Calculated properties

Q: What does a mean-field microkinetic model on rev-vdW-DF2 (worse than guessing on published processes) give for thermal ALD of ScSi on Sc/Si-terminated ScSi(010) (axes c < a < b) from Sc(acac)3, then SiH3N(CH3)2 (doses: 10 Pa for 2 s then 100 Pa for 10 s, with 5 s purges, acac: acetylacetonate) (remark: this model missed its lab check; the model has no silicide that is richer in Si; the precursor already loosens a ligand as it lands; the model has no sink for the precursor's carbon, so any that stays limits growth; no growth of ScSi, with solid SiC favoured; that may be false, as this functional puts deposition too far uphill)?
A: The net Sc GPC at 100 °C is 0.00 atoms/nm² and the net Sc GPC at 400 °C is 0.00 atoms/nm².